First-principles data

Mg2Sc2Pd (space group I4/mmm), neutral Sc-on-Pd antisite, 25-atom cell, from the pure elements by DFT (PBEsol) => formation energy 2.4 eV
ScRhCu2 (space group P4/mmm), neutral Rh-on-Cu antisite, 32-atom cell, from the pure elements by r2SCAN meta-GGA => formation energy -1.1 eV
BaPdP (space group P-6m2), neutral Ba-on-Pd antisite, 24-atom cell, from the pure elements by WC (remark: doubtful: it includes the strain energy of another functional's geometry) => formation energy 1.7 eV
Ru4Ti5W (space group P4/mmm), neutral Ti-on-W antisite, 40-atom supercell, referenced to the pure elements by r2SCAN meta-GGA => formation energy -0.2 eV
Se8TaW3 (space group Pmm2), neutral Se monovacancy (site 3 of 4), 24-atom supercell, referenced to the pure elements by r2SCAN+D3(BJ) => formation energy 3.0 eV
Hf2Se4Te2Ti, neutral Hf monovacancy (next to 3 Se and 3 Te) in a sheet, 27-atom supercell, referenced to the pure elements by HSE06 hybrid DFT (remark: doubtful: it includes the strain energy of another functional's geometry) => formation energy 5.7 eV
ZnGaBi (space group F-43m), neutral Bi-on-Ga antisite, 24-atom cell, from the pure elements by PET-OMat-S (machine-learned potential) => formation energy 0.5 eV
PtSeTe (space group P3m1), neutral Pt monovacancy (site 3 of 5), 45-atom supercell, referenced to the pure elements by PET-OMat-S (machine-learned potential) (remark: doubtful: it includes the strain energy of another functional's geometry) => formation energy 2.2 eV
InNaSeTe (space group Cc), neutral Te monovacancy, 32-atom supercell, referenced to the pure elements by r2SCAN+rVV10+SOC (remark: doubtful: it includes the strain energy of another functional's geometry) => formation energy 1.8 eV
Ca2Ge3MgZn4 (space group P-4m2), neutral Mg-on-Ca antisite, 30-atom supercell, referenced to the pure elements by HSE06 hybrid DFT (remark: doubtful: it includes the strain energy of another functional's geometry) => formation energy 1.8 eV
BFeY (space group P4/nmm), neutral Y monovacancy, 24-atom supercell, referenced to the pure elements by DFT (PBEsol) => formation energy 3.3 eV
Mg2PdPt (space group Cmmm), neutral Mg monovacancy, 32-atom supercell, referenced to the pure elements by r2SCAN meta-GGA => formation energy 2.5 eV
GaAlS3 (space group R32), neutral Ga vacancy, 40-atom cell, from the pure elements by HSE06 hybrid DFT (remark: doubtful: it includes the strain energy of another functional's geometry) => formation energy 6.1 eV
Cu2MgSi2Sr (space group P-3m1), neutral Cu-on-Si antisite, 24-atom supercell, referenced to the pure elements by r2SCAN+SOC (remark: doubtful: it includes the strain energy of another functional's geometry) => formation energy 0.7 eV
Ca8Sb5Te (space group I-4), neutral Sb monovacancy (site 1 of 2), 28-atom supercell, referenced to the pure elements by r2SCAN+SOC (remark: doubtful: it includes the strain energy of another functional's geometry) => formation energy 1.8 eV
Cl6Na2ScTl (space group R3), neutral Cl self-interstitial, 40-atom supercell, referenced to the pure elements by HSE06 hybrid DFT (remark: doubtful: it includes the strain energy of another functional's geometry) => formation energy 0.9 eV
Cr2MnSe4 (space group Fd-3m), neutral Cr-on-Mn antisite, 28-atom supercell, referenced to the pure elements by PET-OMat-S (machine-learned potential) => formation energy 0.6 eV
CuNi4Sc (space group F-43m), neutral Cu monovacancy, 24-atom supercell, referenced to the pure elements by DFT (PBEsol) => formation energy 1.6 eV
La8As3Se5 (space group R-3m), neutral Se vacancy (site 1 of 3), 32-atom cell, from the pure elements by HSE06 hybrid DFT (remark: doubtful: it includes the strain energy of another functional's geometry) => formation energy 4.9 eV
Bi3SbSc2Te9 (space group P1), neutral Sb-on-Bi antisite (site 3 of 3), 30-atom supercell, referenced to the pure elements by DFT-LDA (remark: doubtful: it includes the strain energy of another functional's geometry) => formation energy 0.2 eV
AsAu2Cs4Sb (space group Amm2), neutral Au-on-Sb antisite, 32-atom supercell, referenced to the pure elements by r2SCAN+SOC (remark: doubtful: it includes the strain energy of another functional's geometry) => formation energy 2.0 eV
Ag2CdSe4Sn (space group Pm), neutral Sn-on-Cd antisite, 32-atom supercell, referenced to the pure elements by DFT (PBEsol) => formation energy 0.0 eV
AgCu5Pd2 (space group I4/mmm), neutral Ag-on-Cu antisite (next to 2 Ag, 6 Cu and 4 Pd), 32-atom supercell, referenced to the pure elements by r2SCAN+D3(BJ)-ATM => formation energy 0.3 eV
Mo7N8Ta (space group Cm), neutral Mo monovacancy (site 4 of 5), 32-atom supercell, referenced to the pure elements by MACE-MPA-0 (machine-learned potential) (remark: doubtful) => formation energy 0.9 eV